DFT results

gallium arsenide GaAs, interstitial Ag atom, charge +1, atom: As with 4 Ga at 2.46 to 2.54 Å and 1 Ag at 2.88 Å, 2.9 Å from the defect
functional: PBEsol ΔSCF on r2SCAN geometries
remark: such values missed their lab check; one k-point can split like atoms by about 0.3 eV
As 3d XPS chemical shift relative to the defect-free host: 0.24 eV

CuAu-I ordered GaInAs2, Ta at the Ga position, In and Ga in alternate (001) planes (the real alloy is mostly random), charge +2, atom: As with 1 Ta at 2.47 Å, 1 Ga at 2.56 Å and 2 In at 2.70 Å, 2.5 Å from the defect
functional: HSE06 ΔSCF on r2SCAN geometries
remark: such values missed their lab check; one k-point can split like atoms by about 0.3 eV
As 3d XPS chemical shift relative to the defect-free host: 0.53 eV